Crystal  Space group  Case  Method  Remark  Result  measured
HfZn2GeO6  R3  -  DFT (PBEsol)  -  density 7.572 g/cm³; mean distance to the nearest neighbour 1.936 Å; lattice constant a 5.138 Å; lattice constant c 13.75 Å; mean distance from the Ge site to its 6 nearest neighbours 1.911 Å  -
BaSnO2S  P4/mmm  -  DFT-LDA  doubtful  density of states within about 0.2 eV of the Fermi level 0.110 states/eV per atom  -
Fe3Mn  P-6m2  -  DFT-LDA  -  volume 9.7 Å³ per atom  -
Fe2Te3O9  P63/m  -  r2SCAN meta-GGA  -  largest spin moment on one atom 4.130 μB  Fe2Te3O9 (phase not stated): ordered moment 4.6 μB (for Fe, helical structure, plane normal along c, neutron diffraction)
GaBa3PO7  P63mc  -  HSE06@PBE  -  calculated band gap 4.89 eV  -
GeTiO4  Cmmm  -  MACE-MPA-0 (machine-learned potential)  -  shear modulus (Hill average) 111.4 GPa; Young's modulus (Hill average) 279.2 GPa; Poisson's ratio (Hill average) 0.253; longitudinal speed of sound in a polycrystal 8.212 km/s; transverse speed of sound in a polycrystal 4.720 km/s; elastic Debye temperature 719.4 K  -
Sn3ZrS8  -  sheet  PBE0@PBE  -  calculated band gap 2.34 eV  -
HgCdTe2  P-4m2  -1% strain applied along the [100] axis  DFT (PBEsol)  -  energy relative to the unstrained cell 0.385 meV/atom; uniaxial stress, positive in tension -0.363 GPa  -
Ta2Zr  I4/mmm  -  DFT-LDA  -  volume 18.6 Å³ per atom  -
Cd2SSe  P-6m2  +2.4% biaxial strain in the (0001) plane  mBJ  -  calculated band gap 1.39 eV  -
SnSi2  C2/m  +1% strain applied along the [001] axis  DFT (PBEsol)  -  volume 24.0 Å³ per atom  -
2H-ZnS  -  -  PBEsol+D3  -  calculated band gap 2.27 eV  band gap 3.91 eV (2H, 2 K, gap at Gamma)
VNb5CaO16  Amm2  -  PBE+U  -  volume 13.0 Å³ per atom  -
BiIn2F  P4/nmm  -1.6% isotropic strain within the (001) plane  PBE+D3(BJ)  -  volume 24.8 Å³ per atom  -
CoMn  P-6m2  +3% strain along [0001], no Poisson relaxation  DFT-LDA  -  calculated band gap 0.00 eV  -
ScLuGa2O6  P-3m1  on the lattice of ScLuAl2O6  WC  -  mean electron effective mass 0.35 electron masses  -